Computed values

When rock salt-type GaN:Mg,Si (16.7% Mg, 16.7% Si, relative to all cations) (zero pressure, one Ga32Mg8Si8N48 SQS) is calculated with r2SCAN (remark: the same calculation in HSE06 missed its lab check), the calculated band gap (counting any defect levels) is 1.90 eV.
When HfO2 (Pbcn, SG 60) with lutetium at 6.25% of cation sites, charge neutrality being kept by oxygen vacancies at 1.56% of oxygen sites (zero pressure, one Hf30Lu2O63 SQS) is calculated with r2SCAN+rVV10 (remark: not checked against measurements), the calculated band gap (counting any defect levels) is 4.00 eV.
We ran HSE06 on r2SCAN+rVV10 geometries on polar o-HfO2 co-doped on the cation sublattice with In (6.25%) and Nb (6.25%) (cell relaxed to zero stress, single Hf28In2Nb2O64 SQS, all units switched together through Pbcm, oxygen penetrating the cation planes) and found that its calculated band gap (at the transition state) is 4.77 eV.
We ran HSE06 on r2SCAN+rVV10 geometries on antipolar orthorhombic (Pbca) ZrO2 with Nb on 12.5% of the cation sites and compensating vacancies on 3.12% of the cation sites (stress-free, one quasi-random Zr27Nb4O64 cell) (remark: not checked against measurements) and found that its calculated band gap (counting any defect levels) is 4.46 eV.